[r2SCAN] W (Im-3m), dilute As solute: enthalpy of solution of As substituting for W = 1.74 eV, E_sol(As_W) at the solubility limit = 1.90 eV, volume change per As atom substituting for W = -1.3 Å³